DFT results

With r²SCAN, we obtain for SrMg2PtZn (space group I4mm) a zz component of the Pt electric-field-gradient tensor in its principal axis system of -14.7 ×10²¹ V/m² and a Pt quadrupolar asymmetry parameter ηQ of 0.00.
With r²SCAN, we obtain for KVO2(SO4) (space group P212121) an rms displacement of S along the a axis at 298 K of 0.117 Å, a b-axis RMS displacement of S at 298 K of 0.107 Å, an rms displacement of S along c at 298 K of 0.103 Å, an rms displacement of O along the a axis at 298 K of 0.140 Å, a b-axis RMS displacement of O at 298 K of 0.133 Å and an rms displacement of O along c at 298 K of 0.133 Å.
Calculations on the 193Ir Mössbauer spectrum of In₃Ir₂Ca₃ (space group Pnma) with r²SCAN yield an Ir quadrupole splitting of 2.10 mm/s, a zz component of the Ir electric-field-gradient tensor in its principal axis system of 11.8 ×10²¹ V/m² and an Ir quadrupolar asymmetry parameter ηQ of 0.98.
With r²SCAN, we obtain for a neutral zirconium monovacancy (v_Zr) in VZrGe (space group I4/mmm) (Zr-rich) (remark: ends as V on Zr's site beside a vacancy of V) a formation energy E_f of 4.02 eV.
Calculations on Sr6NiGa (space group Amm2) with r²SCAN yield a zz component of the Ni electric-field-gradient tensor in its principal axis system of 3.52 ×10²¹ V/m², a Ni quadrupolar asymmetry parameter ηQ of 0.07, an unsigned quadrupole coupling constant (QCC) of Ni of 13.8 MHz, a highest-frequency Ni NQR line of 6.89 MHz, a zz component of the Ga electric-field-gradient tensor in its principal axis system of -6.88 ×10²¹ V/m² and a Ga quadrupolar asymmetry parameter ηQ of 0.53.
Calculations on Ga₂BaSiO₆ (space group C2/c) (calculated at 300 K) with r²SCAN yield a lattice thermal conductivity along the a axis of 1.8 W/m·K, a phonon thermal conductivity along b of 0.98 W/m·K and a lattice thermal conductivity along the c axis of 2.8 W/m·K.
Calculations on GaPtMg₂Ba (space group I4mm) with r²SCAN yield a zz component of the Pt electric-field-gradient tensor in its principal axis system of -20.6 ×10²¹ V/m² and a Pt quadrupolar asymmetry parameter ηQ of 0.00.
With r2SCAN with HSE06 band edges, we obtain for Cl on O's site in titanite-type CaGe2O5 (space group C2/c) (site 8f at 0.19 0.44 0.93, in the growth that favours it most) (remark: further charges may be stable) a defect formation energy with EF halfway between the VBM and CBM of 1.19 eV.
Calculations on Cs₈Br₃Cl₄ (space group C2/m) with r2SCAN+rVV10 yield a ΔEf of -2.02 eV atom⁻¹.
Calculations on LaV(PO4)2 (space group C2/m) with r2SCAN + SOC yield a mL(V) with the spin axis along [0.11 0 1] of -0.038 μ_B.
With r2SCAN with HSE06 band edges, we obtain for a zirconium-on-hafnium antisite defect (Zr_Hf) in ZrHf₇O₁₆ (space group P1) (1a site at x = 0.02, y = 0.02, z = 0.5, growth conditions giving the lowest defect formation energy) (remark: further charges may be stable) a formation energy E_f of the defect with charge 0 for a Fermi level at the top of the valence band of -0.01 eV.
With r²SCAN, we obtain for Pd₄MgSr₂Sb₃ (space group P4̄m2) a modulus of elasticity in shear of 20.5 GPa, a tensile modulus of 56.6 GPa and an elastic anisotropy (universal index) of 1.0.